BaSiF6 (R-3m) (+3% uniaxial strain along [0001], other dimensions held) was studied in HSE, where its calculated minimum vertical band gap equals 9.780 eV, its E_strained − E_unstrained equals 3.871 meV per atom and its uniaxial normal stress (compression negative) equals 2.879 GPa.